DFT-LDA run on ordered W0.25Mo0.75Te2 in #44, ε_[010] = -2.4%, uniaxial finished: theoretical Eg^dir = 0.937 eV
r²SCAN run on Cd2ZnTe3 in #119 finished: isotropic shear modulus μ (Hill approximation) = 17.12 GPa, Young's modulus (Voigt–Reuss–Hill average) = 45.36 GPa, elastic stiffness coefficient c11 = 70.28 GPa, elastic stiffness coefficient c12 = 22.50 GPa, elastic stiffness coefficient c13 = 36.18 GPa
B3PW91 run on wurtzite AlP in #186, external pressure of 8 GPa finished: theoretical Eg^dir = 4.026 eV; vs lab value: AlP (phase not stated) at ambient pressure: smallest direct gap = 3.62 eV (77 K)
DFT-LDA run on GeGa2Te4 in #160, (0001) biaxial strain, ε = -0.8% finished: cell volume per atom = 25.6 Å³ per atom
GGA-PBEsol run on ordered In0.5Al0.5P0.5Sb0.5 in #25, external pressure of 2 GPa finished: electronic density of states near the Fermi level (within about 0.2 eV) = 0.361 states/eV per atom
LAK run on ordered InP0.25As0.75 in #160, (0001) biaxial strain, ε = +3% finished: cell volume per atom = 30.4 Å³ per atom
HSE run on ordered W0.25Mo0.75S2 in #25 finished: theoretical Eg^dir = 2.036 eV
GGA-PBE run on Cs2MnAs2 in #63 finished: lattice constant a = 7.352 Å, lattice parameter b = 16.41 Å, unit-cell edge length c = 5.843 Å